First-principles data

formula  case  theory  remark  result
amorphous InGaZnO4 of low density (5.24 g/cm³)  O atom (of a hydroxyl; neighbours Zn at 1.95 Å (which has 4 O), Zn at 2.07 Å (4 O), In at 2.35 Å (6 O); H at 0.969 Å; 0.97 Å from the defect) at interstitial H (charge +1; as a hydroxyl; nearest metals Zn at 2.4 Å, Zn at 2.5 Å, In at 2.7 Å, Ga at 3.5 Å and In at 3.6 Å)  LAK on r2SCAN geometries  such values missed their lab check; a learned potential made the glass  ¹⁷O NMR quadrupolar coupling parameter C_Q -6.80 MHz; electric field gradient asymmetry parameter 0.28
AlMe3 adsorbed on bare Ge(111), with adatoms and rest atoms (2×2)  not dissociated, surface concentration 0.60E14 cm-2  r2SCAN+rVV10  at best metastable, as a reacted form is lower in r2SCAN+rVV10  substrate deformation energy E_def,sub 0.07 eV; adsorbate deformation energy 0.30 eV; interaction energy of the deformed adsorbate and surface -1.33 eV; change in nonlocal dispersion energy on adsorption -0.30 eV
reaction MoO2Cl2* + Si* → MoO2Cl* + SiCl* on Si-terminated hexagonal MoSi2(10-11)  -  harmonic transition-state theory on RPBE//rev-vdW-DF2  -  base-10 logarithm of the per-site forward rate constant in s⁻¹ at 200 °C and unit coverages 1.7; base-10 logarithm of the per-site forward rate constant in s⁻¹ at 300 °C and unit coverages 3.7; base-10 logarithm of the per-site forward rate constant in s⁻¹ at 400 °C and unit coverages 5.0; log10 of the reverse rate constant in s⁻¹ at 300 °C, per site at unit coverages -0.7
amorphous In-Ga-Zn oxide (In:Ga:Zn = 2:1:1)  O atom (bonded to 2 In, 1 Ga and 1 Zn at 1.96 to 2.16 Å), defect-free, quenched sample 2  LAK on r2SCAN geometries  such values missed their lab check; a learned potential made the glass  ¹⁷O NMR quadrupolar coupling parameter C_Q -2.36 MHz
low quartz (O2Si)  v_{O} defect, defect charge +1, electron spin 1/2, point symmetry ~C1  DFT-HSE06  this charge is never the stable one  total oxygen spin population 0.26 electrons; total silicon spin population 0.74 electrons
NH2/NH-terminated β-Si3N4(0001) with 6.0 NH2 nm⁻² and 6.0 NH nm⁻²  N atom (in Cl2H2NZr; bonded to 2 H and Zr) of the adsorbed product of the step N-ZrCl3* + NH3 → N-ZrCl2(NH2)* + HCl (earlier: ZrCl4 binds at N-H and loses Cl as HCl), θ = 0.67 nm⁻²  PBEsol ΔSCF on r2SCAN+rVV10 geometries  its lab check passed, but had no case like this; the product may have lower forms  N 1s core-electron binding energy (CEBE) from the adsorbate-free substrate's vacuum level on a scale anchored to one measured line 400.96 eV; ΔBE(N 1s) vs. the substrate peak 0.41 eV
Ni-site S at the commensurate NiAl(110)/3C-SiC(111) heterointerface, Si-terminated on the SiC side  1 solute per 1.16 nm², 10:14 surface unit cell match, twist angle 10.9°, SiC strain 1.4% and -0.6%  DFT-r2SCAN  this method missed its lab check; an idealized interface, with no sites tried inside the SiC  change in ideal work of separation per segregant atom, Rice-Wang thermodynamic model, segregant on the NiAl fracture surface (negative if embrittling) -1.08 eV; change in Griffith work of interfacial separation due to the solute, per unit area, solute on the NiAl free surface after cleavage -0.15 J m-2
O-deficient, La-doped monoclinic HfO2 (P21/c), 6.25% of cation sites holding La and 1.56% of O sites empty for charge neutrality  lattice-matched to the polar phase's (001) plane under +1% biaxial strain, own minimum-energy orientation, cation disorder from a single Hf30La2O63 SQS  DFT-PBEsol  not checked against measurements  ⟨ε^S⟩, static relative permittivity 19.7; static permittivity normal to the film at fixed strain, with its long axis along the film's normal and its twofold axis in the film's plane 16.5; mean high-frequency relative permittivity 4.96; smallest principal value of εr^S (static) 16.2; intermediate principal value of the clamped static dielectric tensor 21.2; highest principal component of the static clamped-strain permittivity 21.5
isolated neutral Na–La diatomic system  lowest electronic state found, relative to the separated-atom limit  scalar-relativistic CCSD(T)  not checked against measurements  pair potential V(r) at r = 1.8 Å 7.254 eV; pair potential V(r) at r = 2 Å 3.657 eV
SiH2N(CH3)2_ads → SiHN(CH3)2_ads + H_ads on silicon-terminated tetragonal WSi2(112)  -  harmonic transition-state theory on optB88-vdW//rev-vdW-DF2  the same calculation in rev-vdW-DF2 missed its lab check on barriers  log10 kf(200 °C) in s⁻¹ 7.5; log10 kf(300 °C) in s⁻¹ 8.5; log10 kf(400 °C) in s⁻¹ 9.2
Ru substituting for Ti in amorphous TiSi  averaged over sites  DFT-r2SCAN  not checked against measurements; a learned potential made the glass  ΔE_sub, reference: bulk Ru, bulk Ti 0.28 eV
a-Ga2O3  O atom (bonded to 3 Ga; 2.66 Å from the defect) at an O vacancy (charge 0; the missing O was bonded to 3 Ga; nearest metals Ga at 1.3 Å, Ga at 1.7 Å, Ga at 2.4 Å, Ga at 3.3 Å and Ga at 3.7 Å)  HSE06 on r2SCAN geometries  such values missed their lab check; a learned potential made the glass  ¹⁷O NMR quadrupolar coupling parameter C_Q 5.40 MHz
F2 adsorbed on Si(110), with one H on each top Si atom  coverage 0.80 per nm², reacted: split into 2 × F (on Si), 1 F-F bond opened  ωB97M-V//r2SCAN+rVV10  not checked against measurements  reactive adsorption energy from the gas (negative if exothermic) -7.77 eV
gas-phase reaction AlCl2(OSiMe3) → AlCl2 + OSiMe3  -  a collision-limit estimate on CCSD(T)//PBE0-D3(BJ)  not checked against measurements  log10 k∞ (s⁻¹), upper bound, 200 °C -42.9; log10 k∞ (s⁻¹), upper bound, 300 °C -32.0; log10 k∞ (s⁻¹), upper bound, 400 °C -24.4
gaseous OsBr⁻  quintet, anion of: osmium monobromide  ωB97X-D3(BJ)  -  zero-point energy 0.011 eV; vibrational constant ωe 180 cm⁻¹
the aqueous cleavage of the Si-C bond of Si(OH)3-CH2SiH3 (a cluster model of SiC or SiCO) by water (helped by ethylenediamine)  3 further explicit waters, etchant at 1 mol/L, associative path  r2SCAN-D4/SMD//B3LYP-D4  this method missed its lab check  Gibbs free energy barrier at 25 °C (largest rise from the reactants or any preceding minimum) 110.6 kJ/mol; log₁₀(k_TST/s⁻¹) per bond (25 °C, [etchant] = 1 M) -6.6